Crystal	Symmetry	Case	Method	Remark	Result
MoSSe	No. 8	atomically thin sheet, 3-layer	vdW-DF	doubtful	ionization potential (IP) 5.34 eV
MoCrSi2 (001) surface	No. 4	film 9.4 angstroms in thickness	PBEsol	doubtful	work function Φ 4.08 eV
AuCdSn2	-	(10-10) film, about 12 Å thick (on the ordered crystal's own axes), with Ge for the outermost Sn	PBE	doubtful	density of states N(E) averaged over approximately EF ± 0.2 eV 0.371 states/eV per atom
Cs3BrI2 (100) surface	No. 65	film 12.6 angstroms in thickness	PBE+D3(BJ)	-	theoretical E_gap 3.41 eV
BaSrBi	No. 44	-	HSEsol	doubtful: the step to a band edge, which was taken from another method's bands, may not hold here	theoretical E_gap 0.00 eV
epsilon-InSe	P-6m2	sheet, 2 layers	HSE06@PBE	-	ionization potential (IP) 5.99 eV
Ga2NP	P3m1	(11-20) surface, 3.5 Å film	WC	-	ionization potential (IP) 5.50 eV
ordered In0.6Ga0.4As	No. 8	neutral gallium antisite on the indium site (Ga_In) (site 2 of 3), 30 atoms per supercell, pure elements as reference	PBEsol	-	defect formation energy -0.27 eV